SF6 on clean Cu(100), 0.99 intact molecules per nm² by r²SCAN+rVV10 (remark: at best metastable, as a reacted form is lower in r2SCAN+rVV10) → shortest nonbonded distance from adsorbate F to surface Cu 2.99 Å, largest change in S-F bond length on adsorption 0.007 Å